Simulation summary

In the lab, Sr2Sb2O7 (Imma) shows a band gap of 3.86 eV. Sr<sub>2</sub>Sb<sub>2</sub>O<sub>7</sub> weberite was studied in RS-DDH, where its calculated energy band gap equals 4.2 eV.
Al<sub>6</sub>As<sub>5</sub>Sb (P-4m2, no. 115) was studied in evGW0@PBEsol, where its calculated energy band gap equals 1.7 eV.